At the PBEsol+D3(BJ)-ATM level, thorium dioxide in Fm3̄m, No. 225 (-2% biaxial strain in the (001) plane) shows an E(ε) − E(0) of 15.15 meV/atom and a half-trace of the in-plane stress tensor (compression negative) of -8.752 GPa. At the r2SCAN meta-GGA level, pre-perovskite lead titanate in I4/m, No. 87 (+3.6% biaxial strain in the (001) plane, other dimensions held) shows an E(ε) − E(0) of 11.42 meV/atom and a half-trace of the in-plane stress tensor (compression negative) of 3.441 GPa.